| formula | space group | case | functional | calculated lowest direct bandgap [eV] |
|---|---|---|---|---|
| Mg2Cd6S5Se3 | P3m1 | on the lattice of Mg2Zn6S5Se3 | r2SCANh | 2.233 |
| monoclinic ordered Ta₁.₅Nb₀.₅O₅ | #8 | - | GW (G0W0@r2SCAN) | 3.264 |